DFT results

[rVV10] WMo3Te8 [P-6m2], neutral Te-site vacancy (V_Te) (site 4 of 4), 36-atom supercell: average nearest-neighbor outward relaxation at the defect site = 0.481 Å, maximum host-atom displacement = 1.773 Å
[LDA] MgSiO3 ilmenite, neutral Si-on-Mg antisite defect (Si_Mg), 40-atom supercell: computed width of the largest electronic gap close to EF = 3.556 eV, computed ε(lowest unoccupied) − ε(highest occupied) = 2.914 eV; vs experimental value: undoped MgSiO3 (enstatite, Pbca): band gap = 8.8 eV (300 K, normal-incidence specular reflectance)